First-principles data

DD-PBE0 on HSE06 geometries predicts that the Sc_Al–Be_Al complex in wurtzite aluminum nitride (space group P63mc) (charge 0, spin 1/2, about C1 symmetry, nucleus: Al with 4 N at 1.86 to 1.89 Å, 1.89 Å from the atom with the most spin) has a ²⁷Al quadrupolar coupling constant of 4.25 MHz and a Voronoi atomic spin population ρ of -0.001 electrons.